{"compound": "amorphous In-Ga oxide (In:Ga = 2:1)", "system": "O atom (bonded to 1 In and 2 Ga; 2.59 Å from the defect) at interstitial H (charge -1; as H on metal; nearest metals Ga at 1.8 Å, In at 1.9 Å, Ga at 2.5 Å, Ga at 2.9 Å and Ga at 3.1 Å)", "method": "HSE06 on r2SCAN geometries", "remark": "such values missed their lab check; a learned potential made the glass; usually not the lowest form at this charge", "oxygen-17 quadrupolar coupling C_Q [MHz]": 6.62}
{"compound": "a-InGaZnO (In:Ga:Zn = 1:4:1)", "system": "O atom (bonded to 2 In and 2 Ga; 2.80 Å from the defect) at an O vacancy (charge +2; the missing O was bonded to 1 In and 2 Ga; nearest metals In at 1.8 Å, Ga at 2.2 Å, Ga at 2.5 Å, In at 3.2 Å and Ga at 3.5 Å)", "method": "DFT (r2SCAN)", "remark": "such values missed their lab check; a learned potential made the glass; includes a lasting rearrangement of the glass", "oxygen-17 quadrupolar coupling C_Q [MHz]": 4.67, "η (EFG)": 0.21}
{"compound": "amorphous In2O3", "system": "O atom (bonded to 4 In; 3.90 Å from the defect) at interstitial H (charge -1; as a hydroxyl; nearest metals In at 2.5 Å, In at 2.6 Å, In at 2.7 Å, In at 2.8 Å and In at 2.9 Å)", "method": "HSE06 on r2SCAN geometries", "remark": "such values missed their lab check; a learned potential made the glass; it may ionize in a larger cell; metals trap two of the electrons, and in HSE06 such forms are almost never as stable as charge +1; includes a lasting rearrangement of the glass", "oxygen-17 quadrupolar coupling C_Q [MHz]": 2.97}
{"compound": "amorphous In-Ga-Zn oxide (In:Ga:Zn = 3:2:1)", "system": "O atom (bonded to 3 In; 3.66 Å from the defect) at an O vacancy (charge +2; the missing O was bonded to 4 In; nearest metals In at 2.3 Å, In at 2.5 Å, In at 2.6 Å, In at 2.9 Å and In at 3.2 Å)", "method": "LAK on r2SCAN geometries", "remark": "such values missed their lab check; a learned potential made the glass", "oxygen-17 quadrupolar coupling C_Q [MHz]": 4.74}